At the LDA level, Sn₂ZrTiAs₂ in P4mm, tetragonal shows an average DOS within approximately ±0.2 eV of the Fermi level of 0.489 states/eV per atom.

At the r2SCAN+rVV10 level, Ni₂La in Fd-3m, cubic (constrained to the LaRh₂ lattice) shows an average DOS within approximately ±0.2 eV of the Fermi level of 0.567 states/eV per atom and a largest on-site spin moment of 0.000 Bohr magnetons.

At the GFN1-xTB (tight binding) level, Ti₂Se₃ in R-3c, rhombohedral (+1% biaxial strain parallel to (0001)) shows an average DOS within approximately ±0.2 eV of the Fermi level of 4.019 states/eV per atom, an energy difference ΔE with respect to the unstrained lattice of 1.296 meV atom⁻¹ and a half-trace of the in-plane stress tensor (compression negative) of 1.046 GPa.

According to LDA, AgEu₄As in Cmmm, orthorhombic (remark: doubtful) has an average DOS within approximately ±0.2 eV of the Fermi level of 1.435 states/eV per atom.

At the SOGGA11 level, CuAuAl₄ in I422, tetragonal (constrained to the Mg₄AuCu lattice) (remark: doubtful) shows an average DOS within approximately ±0.2 eV of the Fermi level of 0.429 states/eV per atom.

At the LDA level, CuNi₂W in P4/mmm, tetragonal shows an average DOS within approximately ±0.2 eV of the Fermi level of 0.546 states/eV per atom and a Fermi velocity averaged over the Fermi surface of 4.230 10⁵ m/s.

At the BLYP level, CdPt2In in Pmm2 (remark: doubtful) shows an average DOS within approximately ±0.2 eV of the Fermi level of 0.291 states/eV per atom and a Fermi velocity averaged over the Fermi surface of 10.98 10⁵ m/s.

At the HSE06 level, Ni₂Sc₂Ge in Immm, orthorhombic (+2% biaxial strain parallel to (010)) shows an average DOS within approximately ±0.2 eV of the Fermi level of 0.432 states/eV per atom, an energy difference ΔE with respect to the unstrained lattice of 8.636 meV atom⁻¹ and a half-trace of the in-plane stress tensor (compression negative) of 4.378 GPa.